Simulation summary

formula & space group & case & method & density of states within about 0.4 eV of the Fermi level [states/eV per atom] \\
\hline
Ba2Au3Ga4Ge & C222 & - & HSE06 & 0.426 \\
Y$_2$BiO$_2$ & I4/mmm & bismuth-site indium (In$_{\mathrm{Bi}}$), 20% In & HSE06 & 0.141 \\